r²SCAN run on BaSrCrO4 [P21/m] finished: electron band mass = 1.33 mₑ
DFT-LDA run on Ti7Rh [Immm] (remark: doubtful: it includes the strain energy of another functional's geometry) finished: formation energy = -0.2 eV per atom